First-principles data

Within r²SCAN+rVV10, a surface W atom (bonded to H and 10 W, and to Si of the adsorbate; level with the adsorbate-free surface's top heavy atom; one of 3 alike) beside intact adsorbed SiH4 on bare W(110) (coverage 0.88 per nm²) (remark: partly dissociated, with a bond stretched by over 18%; at best metastable, as a reacted form is lower) is found to have a bond distance R(W–H) of 1.81 Å, a smallest bonded W–W distance of 2.72 Å, a longest W–W bond length of 3.23 Å and a substrate–adsorbate bond distance d(W–Si) of 2.51 Å.